Computed values

At the r2SCAN level, Na2LaBiSe3S (Pm, No. 6) shows an energy of formation of -1.45 eV per atom.
At the LDA level, ordered Cd0.75Zn0.25S0.75Te0.25 (Pm, No. 6) shows an energy of formation of -0.62 eV per atom.